Simulation summary

W [No. 229], W-site Ar impurity at the screw dislocation (b = 1/2⟨111⟩), Burgers vector b = 1/2⟨111⟩, ξ = ⟨111⟩, linear defect density of 1 per 8.2 Å
functional: PBEsol
nearest-neighbor distance of Ar in the bulk: 2.74 Å
Lowdin charge of Ar, bulk: 0.47 e